beta-quartz GeO2 [P6222] / SCAN (remark: doubtful: it includes the strain energy of another functional's geometry) / formation energy per atom -1.65 eV per atom [experiment: GeO2 (phase not stated): formation enthalpy = -580 kJ/mol, or -2.004 eV/atom (298 K)]
HfZrNb₃CN₄ [Imm2, no. 44] / SevenNet-0 (machine-learned potential) / formation energy per atom -1.16 eV per atom